DFT results

Calculations on MgAgCdSn in F-43m with DFT-r2SCAN yield a N(E) within ~0.2 eV of E_F of 0.441 states/eV per atom and a ⟨v_F⟩ of 11.09 10⁵ m/s.
With DFT-PBE, we obtain for AuCuSnSb in P3m1 a formation energy per atom of -0.08 eV per atom.
With DFT-PBEsol, we obtain for lanthanum niobate in P-4m2 (keeping the LuNbO4 lattice) a mean nearest-neighbour (NN) spacing of 2.129 Å and a mean bond length between the La site and its 4 nearest neighbours of 2.307 Å.
Calculations on Fe2CoPd in P4/mmm (+0.8% uniaxial strain along [100]) with MACE-MPA-0 (machine-learned potential) yield a total energy per atom referenced to zero strain of 0.235 meV/atom and a longitudinal stress in uniaxial tension (+) or compression (−) of 0.715 GPa.